First-principles data

Q: What does PET-OMat-S (machine-learned potential) give for Pb₃P₄ [#215]?
A: The Hill shear modulus is 19.34 GPa, the Young's modulus (Voigt–Reuss–Hill average) is 47.95 GPa, the single-crystal elastic constant C11 is 54.35 GPa, the single-crystal elastic constant C12 is 18.81 GPa, the single-crystal elastic constant C44 is 20.47 GPa and the ν (Hill average) is 0.239.

Task: estimate the PET-OMAD-S+D3(BJ) (machine-learned potential) result for GaPS₂Se₂ [#5] (remark: doubtful: it relaxed to a cell whose proportions differ from the given one's by over 8%).
Answer: Hill shear modulus 22.16 GPa, Young's modulus (Voigt–Reuss–Hill average) 53.51 GPa, ν (Hill average) 0.207, longitudinal wave speed cL in a polycrystal 3.824 km s⁻¹, vt (polycrystal) 2.324 km s⁻¹ and Debye characteristic temperature from elastic data 273.8 K

Q: What does PET-OMat-S (machine-learned potential) give for Sc₂RuAg₂ [#139]?
A: The Hill shear modulus is 44.11 GPa, the Young's modulus (Voigt–Reuss–Hill average) is 115.5 GPa, the single-crystal elastic constant C11 is 165.9 GPa, the single-crystal elastic constant C12 is 79.55 GPa, the single-crystal elastic constant C13 is 77.06 GPa and the single-crystal elastic constant C33 is 122.9 GPa.

Q: What does SevenNet-l3i5 (machine-learned potential) give for ordered Cu₂MgSi₀.₅Ge₀.₅S₄ [#6]?
A: The Hill shear modulus is 24.18 GPa, the Young's modulus (Voigt–Reuss–Hill average) is 65.00 GPa, the ν (Hill average) is 0.344, the longitudinal wave speed cL in a polycrystal is 5.359 km s⁻¹, the vt (polycrystal) is 2.614 km s⁻¹ and the Debye characteristic temperature from elastic data is 325.6 K.

Task: estimate the PET-OMat-S (machine-learned potential) result for CaPdAuGa₂ [#119].
Answer: Hill shear modulus 9.41 GPa, Young's modulus (Voigt–Reuss–Hill average) 26.93 GPa, single-crystal elastic constant C11 92.54 GPa, single-crystal elastic constant C12 40.87 GPa, single-crystal elastic constant C13 75.92 GPa and single-crystal elastic constant C33 92.85 GPa

Task: estimate the PET-OMat-S (machine-learned potential) result for ordered NaIn₀.₅Ga₀.₅Te₂ [#121].
Answer: Hill shear modulus 5.83 GPa, Young's modulus (Voigt–Reuss–Hill average) 16.14 GPa, single-crystal elastic constant C11 28.86 GPa, single-crystal elastic constant C12 22.66 GPa, single-crystal elastic constant C13 16.71 GPa and single-crystal elastic constant C33 38.87 GPa

Q: What does PET-OMat-S (machine-learned potential) give for RuNiSn4 [R-3m]?
A: The Hill shear modulus is 32.31 GPa, the Young's modulus (Voigt–Reuss–Hill average) is 85.85 GPa, the single-crystal elastic constant C11 is 119.8 GPa, the single-crystal elastic constant C12 is 63.96 GPa, the single-crystal elastic constant C13 is 63.26 GPa and the single-crystal elastic constant C33 is 129.6 GPa.

Task: estimate the PBEsol result for KCs₄CuO₂Se [#123].
Answer: Hill shear modulus 8.08 GPa, Young's modulus (Voigt–Reuss–Hill average) 21.62 GPa, single-crystal elastic constant C11 39.04 GPa, single-crystal elastic constant C12 9.84 GPa and single-crystal elastic constant C13 13.35 GPa